When Y<sub>2</sub>SnC (space group P6<sub>3</sub>/mmc, no. 194) (uniaxial ε_[11-20] = -3.6%, ε<sub>⊥</sub> = 0) is calculated with HSE06, the calculated energy band gap is 0.0 eV.

We ran OFR2 on Sc<sub>5</sub>Ag<sub>4</sub>Cd (space group P4/mmm, no. 123) and found that its average volume per atom is 20 Å³ per atom.